Computed values

compound & case & method & remark & mean polar displacement Δ_Ti along a [Å] & site-averaged Ti polar displacement δ$_{b}$ [Å] & mean Ti polar displacement along the c axis [Å] \\
\hline
perovskite (BaTiO$_{3}$)_8 containing 1 Ba-site La and 1 O-site N & lowest-energy configuration found, zero stress, space group Cm, pseudocubic axes with a ≤ b ≤ c & r2SCAN+rVV10 & not checked against measurements; includes local shifts around the defects & 0.062 & 0.062 & 0.135 \\
TiO$_{2}$:P (rutile, 4 P_Ti and 1 V_Ti in 16 formula units) & most stable of the configurations tested, unstressed P1 structure, axes as in ideal rutile with a ≤ b & PBEsol & not checked against measurements; the rutile cell can't hold a distortion that may lower it; undoped rutile TiO2 comes out much too soft; includes local shifts around the defects & 0.041 & 0.012 & 0.042 \\